Calculations on MoNbTi2C4 [R3m] with optB88-vdW yield an average volume per atom of 10.5 Å³/atom. With PBEsol, we obtain for ReMo4 [C2/m] an average volume per atom of 15.2 Å³/atom.